{"compound": "Sn₃MgO₄", "space_group": "Pmm2", "method": "LDA", "directionally averaged hole effective mass (harmonic mean) [m0]": 0.618, "Voigt–Reuss–Hill shear modulus [GPa]": 21.51, "E_Hill [GPa]": 54.20, "νH": 0.260}
{"compound": "Ba₂RbPCl₂ (11-20) surface", "space_group": "P-6m2", "system": "4.5 Å thick film", "method": "PBE0@PBE", "VBM depth below vacuum [eV]": 3.82}
{"compound": "NbC", "space_group": "I4/mmm", "system": "neutral native C interstitial (Cᵢ), 32-atom supercell at +1.6% equibiaxial strain parallel to (001), Nb-rich growth conditions", "method": "PBE", "defect formation energy [eV]": 5.45}
{"compound": "Ti₂ZrHfSi₄", "space_group": "Pm", "method": "SevenNet-0 (machine-learned potential)", "formation energy [eV per atom]": -0.84}
{"compound": "TiK₂F₆ (10-10) surface", "space_group": "P-3m1", "system": "19.8 Å thick film", "method": "PBEsol", "electron affinity χ [eV]": 2.50}
{"compound": "Ta₂LiNaO₆", "space_group": "R3", "system": "Ti dopant on a Ta site (Ti_Ta) (site 2 of 2), substitution level 1/8", "method": "PBEsol", "maximum site-projected spin moment [μB]": 0.124}
{"compound": "Ni₄MoTi (110) surface", "space_group": "C2/m", "system": "7.5 Å thick film", "method": "PBEsol", "mean density of states in a window of roughly ±0.2 eV centred on EF [states/eV per atom]": 0.933}
{"compound": "Zn₂SSe (010) surface", "space_group": "Cm", "system": "5.8 Å thick film", "method": "PBEsol", "γ_surf [J/m2]": 0.49}
{"compound": "L12 Rh₃Ti", "system": "neutral vacancy on the Ti sublattice (V_Ti), 32-site supercell, μ_Ti at the Ti-rich limit", "method": "r2SCAN", "remark": "doubtful", "defect formation energy [eV]": 4.91}
{"compound": "In₂PSb (11-20) surface", "space_group": "R3m", "system": "8.8 Å thick film", "method": "PBEsol", "electron affinity χ [eV]": 3.93}
{"compound": "GaAl2AsSb2", "space_group": "P3m1", "system": "(11-20) surface, 6.4 Å film", "method": "PBEsol", "VBM depth below vacuum [eV]": 4.89}
{"compound": "Si4C3Ge", "space_group": "Pmm2", "system": "neutral Ge vacancy, 32-atom cell, from the pure elements", "method": "PET-OMAD-S (machine-learned potential)", "defect formation energy [eV]": 0.22}
{"compound": "ScYSi₂O₇", "space_group": "C2", "system": "neutral Li interstitial (Liᵢ), simulation box of 33 atoms", "method": "LDA", "maximum atomic displacement in the host lattice [Å]": 0.369}
{"compound": "Fe₃Mn", "space_group": "R-3m", "method": "PET-OMat-S (machine-learned potential)", "mean atomic volume [Å³/atom]": 11.2}
{"compound": "AlGa₂PAs₂", "space_group": "P3m1", "method": "SCAN", "remark": "doubtful: it includes the strain energy of another functional's geometry", "formation energy [eV per atom]": -0.48}
{"compound": "Fe₃Mn₂", "system": "slab model of the (100) surface, t_film ≈ 10 Å, surface ∥ parent {211}_cubic, outermost Mn → Co", "method": "LDA", "remark": "doubtful: the cells may be in different spin or electronic states, so their differences needn't come from the stated change", "work function Φ [eV]": 4.97}
{"compound": "HgCdS₂ (11-20) surface", "space_group": "P3m1", "system": "4.2 Å thick film", "method": "PBE", "VBM depth below vacuum [eV]": 5.91}
{"compound": "TaNbW2", "space_group": "P2/m", "method": "MACE-MPA-0 (machine-learned potential)", "Voigt–Reuss–Hill shear modulus [GPa]": 92.81, "E_Hill [GPa]": 251.5, "νH": 0.355}
{"compound": "ZnLi", "system": "slab model of the (001) surface, thickness t ≈ 7 Å", "method": "PBE", "remark": "doubtful", "mean density of states in a window of roughly ±0.2 eV centred on EF [states/eV per atom]": 0.486}
{"compound": "Sn₄SeS₃", "space_group": "Pm", "system": "isolated sheet, 2 monolayers", "method": "PBEsol", "remark": "doubtful", "electron affinity χ [eV]": 3.59}
{"compound": "InBNSb (11-20) surface", "space_group": "R3m", "system": "7.2 Å thick film", "method": "r2SCAN", "mean density of states in a window of roughly ±0.2 eV centred on EF [states/eV per atom]": 0.213}
{"compound": "rutile CoF₂ (100) surface", "system": "4.6 Å thick film", "method": "PBE+U", "maximum site-projected spin moment [μB]": 2.736}
{"compound": "Zr₇HfN₈", "space_group": "C2/m", "system": "neutral vacancy on the Zr sublattice (V_Zr) (site 4 of 4), 32-atom cell, μi = μi(pure element)", "method": "PBE", "remark": "doubtful", "defect formation energy [eV]": 2.42}
{"compound": "Ti2IrPtSi4", "space_group": "Pm", "system": "Hf substituting for Ti (site 1 of 2), under +1.5% of biaxial strain in the (100) plane (on the ordered crystal's own axes), 12.5% Hf", "method": "PBE", "mean density of states in a window of roughly ±0.4 eV centred on EF [states/eV per atom]": 0.457}